Simulation summary

Within r2SCAN+rVV10, C₂ZnN₂Te₂ (#12) (external pressure of 0.5 GPa) is found to have a calculated Eg of 0.78 eV. Within PET-OMat-S (machine-learned potential), NaSr₂Fe₂N₃ (#9) is found to have a volume of 16.2 Å^3/atom.